We ran LDA on orthorhombic Rh3Pd3Zn3InGa2 (Cmm2) (remark: doubtful: it includes the strain energy of another functional's geometry) and found that its energy of mixing from RhPdZnGa and RhPdZnIn in the P4mm structure is 18.52 meV/atom.
We ran PBEsol on trigonal BeZn2S3 (P3m1) and found that its static permittivity is 8.5.